DFT results

Calculations on Ta3BeB5 [P-62m] with r2SCAN meta-GGA yield a volume per atom of 9.3 Å3/atom. Calculations on 60 nm thick Ge layer doped with 1×10²⁰ cm⁻³ As on a substrate with 1×10¹⁶ cm⁻³ Ga after annealing for 0.3 s at 750 °C with VASP (LDA) yield an electrically active surface concentration of 4.57 10¹⁹ cm⁻³. Calculations on the (111) surface of fluorite-type NbH2 [Fm-3m] with r2SCAN+rVV10 yield a work function φ of 4.26 eV. Calculations on ThFe2SiP [P4/mmm] with r2SCAN meta-GGA yield a net magnetization of 0.00 μB per atom. Calculations on CsLa2H2S2 [R-3m, No. 166] with r2SCAN meta-GGA yield a net magnetization of 0.00 μB per atom. Calculations on Ac4Ir16B16H [P1, No. 1] (spin polarisation off) with r2SCAN meta-GGA yield a volume per atom of 13.2 Å3/atom. Calculations on cubic BN, doped with 10^18.6 cm⁻³ Be, grown at 1700 °C with anion share 1 and 10^−0.5 bar of hydrogen, annealed at 700 °C with HSE06 (33% exact exchange in cubic BN) defect energies in mass action (remark: hydrogen from H2 or its compound with the anion, whichever gives it the lower chemical potential) yield a log10 hole carrier concentration (cm-3) of 17.30 and a supersaturation expressed as a chemical potential difference of -0.0495 eV. Calculations on Cu3TaTe4 [P-43m] with HSE06+D3 yield a volume per atom of 24.6 Å3/atom.